Within DFT (r2SCAN), monoclinic AuV2 (#12) is found to have an a-axis length of 9.364 Å, a lattice constant b of 3.171 Å, a lattice parameter c of 6.196 Å, a crystal density of 11.32 g/cc, a mean nearest-neighbor separation of 2.552 Å and a β (conventional cell) of 107.6 °.

rhombohedral InAuS2 (#166) (uniaxial strain ∥ [0001]: -1%) was studied in DFT (r2SCAN), where its a-axis length equals 3.903 Å, its lattice parameter c equals 21.69 Å, its crystal density equals 6.546 g/cc, its mean nearest-neighbor separation equals 2.358 Å, its minimum first-shell coordination distance d_min of In equals 2.624 Å and its longest In bond length in the first coordination shell equals 2.624 Å.

tetragonal CuGeP2 (#122) was studied in DFT (r2SCAN), where its a-axis length equals 5.324 Å, its lattice parameter c equals 10.49 Å, its crystal density equals 4.427 g/cc, its mean nearest-neighbor separation equals 2.272 Å, its minimum first-shell coordination distance d_min of Ge equals 2.341 Å and its longest Ge bond length in the first coordination shell equals 2.341 Å.

B19 RhMo (#51) (uniaxial strain ∥ [010]: +2.4%) was studied in DFT (PBEsol), where its a-axis length equals 4.358 Å, its lattice constant b equals 2.786 Å, its lattice parameter c equals 4.754 Å, its crystal density equals 11.44 g/cc, its mean nearest-neighbor separation equals 2.687 Å and its minimum first-shell coordination distance d_min of Rh equals 2.687 Å.

Within DFT (r2SCAN), hexagonal ZnIrNb (#187) is found to have an a-axis length of 4.332 Å, a lattice parameter c of 2.805 Å, a crystal density of 12.77 g/cc and a mean nearest-neighbor separation of 2.602 Å.

Within DFT (r2SCAN), rhombohedral InZn3ScO6 (#160) (external pressure of 2 GPa) is found to have an a-axis length of 3.344 Å, a lattice parameter c of 41.69 Å, a crystal density of 5.575 g/cc, a mean nearest-neighbor separation of 1.981 Å, a minimum first-shell coordination distance d_min of O of 1.931 Å and a longest O bond length in the first coordination shell of 2.192 Å.

Within DFT (r2SCAN), rhombohedral SnMgS2 (#166) (external pressure of 2 GPa) is found to have an a-axis length of 3.841 Å, a lattice parameter c of 38.72 Å, a crystal density of 4.172 g/cc, a mean nearest-neighbor separation of 2.708 Å and an avg. NN distance at the S site (6 neighbors) of 2.746 Å.

Within DFT (r2SCAN), hexagonal SnGaTi4 (#187) ((11-20) in-plane biaxial strain of -1.5%) is found to have an a-axis length of 4.583 Å, a lattice parameter c of 5.469 Å, a crystal density of 6.264 g/cc, a mean nearest-neighbor separation of 2.664 Å, a minimum first-shell coordination distance d_min of Ga of 2.646 Å and a longest Ga bond length in the first coordination shell of 3.005 Å.

Within DFT (r2SCAN), rhombohedral ordered Sc0.4In0.2Al0.4N (#166) (external pressure of 8 GPa) is found to have an a-axis length of 3.051 Å, a lattice parameter c of 37.49 Å, a crystal density of 5.419 g/cc, a mean nearest-neighbor separation of 2.130 Å, a minimum first-shell coordination distance d_min of Sc of 2.195 Å and a longest Sc bond length in the first coordination shell of 2.196 Å.

Within DFT (r2SCAN), TaW2MoP4 (Amm2) is found to have an a-axis length of 3.221 Å, a lattice constant b of 6.509 Å, a lattice parameter c of 11.26 Å, a crystal density of 10.81 g/cc and a mean nearest-neighbor separation of 2.467 Å.

GaAlB2N4 (Pm) (-3% biaxial strain in the (010) plane) was studied in DFT (r2SCAN), where its a-axis length equals 4.483 Å, its lattice constant b equals 2.876 Å, its lattice parameter c equals 4.887 Å, its crystal density equals 4.594 g/cc, its mean nearest-neighbor separation equals 1.642 Å and its minimum first-shell coordination distance d_min of N equals 1.510 Å.

tetragonal ZnIrBa2N (#123) was studied in DFT (r2SCAN), where its a-axis length equals 5.806 Å, its lattice parameter c equals 3.769 Å, its crystal density equals 7.140 g/cc, its mean nearest-neighbor separation equals 2.607 Å, its minimum first-shell coordination distance d_min of Ba equals 2.903 Å and its longest Ba bond length in the first coordination shell equals 2.903 Å.